At the PBEsol level, beta-GaAlO3 shows a cell volume per atom of 10.1 Å³/atom.
At the rev-vdW-DF2 level, SiP (R3m) (+1% uniaxial strain along [1-100]) shows a mean transverse strain ε_trans of -0.191 %.
According to HSE06, GeSn2Te2Se (C2) has a calculated E_gap of 0.33 eV.
According to vdW-DF3-opt1, CdHg3SeS2Te (Cm) has an E_form of -0.24 eV atom⁻¹.
At the r2SCAN level, Zn4Cd2S3Te3 (P3m1) shows a calculated E_gap of 0.36 eV.
At the r2SCAN level, TiK3NaS4 (P-43m) shows a CBM effective mass of 1.71 mₑ.
According to r2SCAN, ordered Mg0.125Hg0.25Zn0.625S (P3m1) has a minimum optical phonon frequency ω_min at the Γ point (imaginary modes negative) of 19.82 cm⁻¹, a Tr(κL)/3 at 300 K of 2.838 W m-1 K-1, a lattice thermal conductivity κ⊥ (normal to c) at 300 K of 3.733 W m-1 K-1, a c-axis lattice thermal conductivity at 300 K of 1.049 W m-1 K-1 and an average lattice thermal conductivity of the isotopically pure crystal at 300 K of 2.947 W m-1 K-1.
According to optB88-vdW, Pt3Se4S2 (C2/m) has a highest zone-center phonon frequency of the computed cell of 304.6 cm⁻¹.